Computed values

osmium phosphide OsP4 in C2221, no. 20 by r2SCAN meta-GGA -> orientationally averaged effective hole mass (harmonic average) 0.368 mₑ
ScAsO4 in I41/a by G0W0+BSE -> binding energy of the first direct exciton 0.777 eV, refractive index at 589 nm including excitonic effects 1.989
barium nickel zinc hydride BaNiZnH6 in P-6m2, no. 187 by GGA-PBEsol -> formation energy -0.28 eV/atom
titanium carbide Ti2C in P-3m1, no. 164 by r2SCAN meta-GGA -> resistivity–mean free path product in the basal plane 11.61 10⁻¹⁶ Ω m², c-axis resistivity–mean free path product 23.90 10⁻¹⁶ Ω m², relative total energy (Fd-3m phase taken as zero) 47.13 meV/atom
GaAs in P42/mnm by r2SCAN meta-GGA -> density ρ 4.996 g/cm3, average nearest-neighbour interatomic distance 2.439 Å, lattice parameter along the a axis 6.925 Å, unit-cell edge length c 4.011 Å, average of the 4 shortest interatomic distances from the As site 2.460 Å; vs experiment: GaAs (F-43m): density = 5.31 g/cm³ (crystalline)
vanadium telluride VTe2 in P-3m1, no. 164, sheared by +1.2% between the [1-100] and [0001] axes by HSE06+D3(BJ) (remark: without LO-TO splitting) -> maximum zone-center phonon frequency (no LO-TO splitting) 269 cm-1
manganese gallium boride Mn2GaB6 in R-3m, no. 166 by GGA-PBEsol -> computed E_gap 0.00 eV
vanadium aluminum germanide V6AlGe in Amm2, no. 38 by TM (remark: doubtful: the cell isn't fully relaxed) -> formation energy -0.28 eV/atom
ordered Rb0.5Na0.5Au2P in I-4, no. 82 by GGA-PBEsol -> min. optical phonon freq. at Γ (imag. as negative) -43.46 cm-1
NbCuNi6 intermetallic in Cmmm, no. 65 by AM05 -> computed E_gap 0.00 eV
Co6Zn3Si2Ge in Cmmm, no. 65, under biaxial strain of -2% in the (001) plane by r2SCAN meta-GGA -> min. optical phonon freq. at Γ (imag. as negative) 143.9 cm-1
NbCuIn2 in P4/mmm by GGA-PBEsol -> bulk modulus B_0 127 GPa
CaHfO3 in Imma by GGA-PBEsol -> min. optical phonon freq. at Γ (imag. as negative) 52.76 cm-1
Ga7AlS8 in P3m1 by rVV10 -> formation energy -0.79 eV/atom
Al2SnI6 in R3 by PBEsol+D3(BJ) -> orientationally averaged effective hole mass (harmonic average) 1.057 mₑ, G_VRH 9.05 GPa, polycrystalline Young's modulus (Hill) 23.76 GPa, C11 39.03 GPa, C12 13.32 GPa, C13 13.61 GPa
strontium gold phosphide Sr2AuP in R3m, no. 160 by WC (remark: without LO-TO splitting) -> maximum zone-center phonon frequency (no LO-TO splitting) 229 cm-1
Nb2Ag intermetallic in P4/nmm, no. 129 by HSEsol -> volume per atom 17.3 Å³/atom
Ti3NbMoGe3 in P4mm by optB86b-vdW (remark: doubtful: it includes the strain energy of another functional's geometry) -> formation energy -0.25 eV/atom
ZrAuAl intermetallic in P63/mmc, no. 194, +1.5% uniaxial strain parallel to [11-20] by GGA-PBEsol (remark: without LO-TO splitting) -> maximum zone-center phonon frequency (no LO-TO splitting) 315 cm-1
Hg3S2Se in R3m, no. 160 by GGA-PBEsol -> min. optical phonon freq. at Γ (imag. as negative) 20.69 cm-1
Ta3MoSi2C2 in P3m1, no. 156 by MACE-MPA-0 (machine-learned potential) -> bulk modulus B_0 224 GPa
ordered GaMo0.5W0.5O4F in P-4m2, no. 115, uniaxial ε_[100] = +1.6%, ε_⊥ = 0 by GGA-PBEsol -> min. optical phonon freq. at Γ (imag. as negative) -31.75 cm-1
CaMgPt2Al intermetallic in I-4m2, no. 119 by HSE06 hybrid DFT (remark: doubtful: it includes the strain energy of another functional's geometry) -> formation energy -0.98 eV/atom
Ta3W4Mo in Pmm2 by EAM (force field) -> min. optical phonon freq. at Γ (imag. as negative) 94.95 cm-1